DFT results

formula & case & method & remark & log10 of the forward rate constant in s⁻¹ (200 °C) & log10 of the forward rate constant in s⁻¹ (300 °C) & log10 of the forward rate constant in s⁻¹ (400 °C) & log10 of the backward rate constant in s⁻¹ (300 °C, per site at unit coverages) \\
\hline
decomposition of the MoF adsorbate to Mo and F adatoms on molybdenum (110) & - & harmonic transition-state theory on r2SCAN+rVV10//rev-vdW-DF2 & the same calculation in rev-vdW-DF2 missed its lab check on barriers & 6.1 & 7.2 & 8.0 & 8.7 \\
the reaction Ru(dmbd)* → Ru* + dmbd* on Ru(10-11) & dmbd: 2,3-dimethylbutadiene & harmonic transition-state theory on RPBE//rev-vdW-DF2 & an earlier saddle may be higher & 6.0 & 7.1 & 7.8 & 6.2 \\